{"compound": "reaction Ru(Cp)* → Ru* + (Cp)* on Ru(0001)", "method": "rev-vdW-DF2", "remark": "this method missed its lab check; DFT didn't follow the whole path", "activation barrier from the adsorbed reactant [eV]": 0.87}